Computed values

Compound  Space group  Method  Average volume per atom [Å3/atom]
Sn₂Ge₂Te₃  R3̄m, No. 166  DFT (r2SCAN)  31.6